DFT results

We ran AM05 on hexagonal Ti3CrMo2N6 (P-6) and found that its total magnetic moment per atom is 0.01 μB per atom.

We ran LDA on rhombohedral NiO (R-3m) (+1.2% uniaxial strain along [0001]) and found that its total magnetic moment per atom is 0.00 μB per atom.

We ran GGA-PBEsol on orthorhombic FePt2Ni (Pmmm) (+2.4% uniaxial strain along [001]) and found that its total magnetic moment per atom is 1.03 μB per atom.

When trigonal Co3Cu2 (P3m1) (+1% biaxial strain in the (0001) plane) is calculated with GGA-PBEsol, the total magnetic moment per atom is 0.96 μB per atom.

When monoclinic VFeP2S6 (C2) (+2% biaxial strain in the (001) plane, other dimensions held) is calculated with r2SCAN+rVV10, the total magnetic moment per atom is 0.10 μB per atom.

When cubic CuLi2Sb (Fm-3m) (on the lattice of NaLi2Sb) is calculated with r²SCAN, the total magnetic moment per atom is 0.00 μB per atom.

We ran PBE+U on CsBaFeO3 (Cmce) and found that its total magnetic moment per atom is 0.00 μB per atom.

We ran PBE+U on trigonal CuCdMnF6 (P-31c) and found that its total magnetic moment per atom is 0.44 μB per atom.